Calculated properties

Formula & Space group & experiment & Functional & Remark & Result \\
\hline
MgSiO3 & R3c & MgSiO3 (enstatite): refractive index 1.65 (approximate average index); MgSiO3 (enstatite, Pbca): size of the birefringence 0.009 (single crystal, at 589 nm, natural gem mineral) & PBEsol & - & mean long-wavelength refractive index 1.831; refractive index difference n_e − n_o 0.008 \\
Cu2NiSiS4 & No. 121 & - & PBEsol & not the ground state & cell volume per atom 16.6 Å³/atom \\